According to DFT (PBE), hexagonal VBaO₃ in #194 has a formation enthalpy of -2.64 eV/atom.

According to r2SCAN+rVV10, orthorhombic KH₂PO₄ in #43 has a formation enthalpy of -2.00 eV/atom. Experimentally, KH2PO4 (I-42d) has a formation enthalpy of -1568.3 kJ/mol, or -2.0318 eV/atom (298 K).

At the DFT (r2SCAN) level, Na3AuO2 in C2/m shows a formation enthalpy of -1.20 eV/atom.

At the DFT (r2SCAN) level, tetragonal Zn₄Mn₅Sr₅Ge₁₀ in #82 shows a formation enthalpy of -0.44 eV/atom.

According to DFT (PBE), orthorhombic LuPbKF₆ in #38 has a formation enthalpy of -3.17 eV/atom.

At the DFT (r2SCAN) level, tetragonal ordered Ba₁.₅Ca₀.₅Hg in #123 shows a formation enthalpy of -0.40 eV/atom.

According to DFT (r2SCAN), cubic SnCr₃C in #221 has a formation enthalpy of 0.06 eV/atom.

At the hybrid DFT (HSE06) level, Ba2PtO2 in R-3m shows a formation enthalpy of -2.00 eV/atom.

At the DFT (PBE) level, Co4Sb3As9 in R3 shows a formation enthalpy of -0.24 eV/atom.

At the r2SCAN+U level, Mn9O10 in C2/m shows a formation enthalpy of -1.96 eV/atom.

At the DFT (r2SCAN) level, CoMn2TaO6 in Ibca shows a formation enthalpy of -2.21 eV/atom.

According to r2SCAN+U, Cs3Ni2AsO2(AsO4)2 in P1 has a formation enthalpy of -1.64 eV/atom.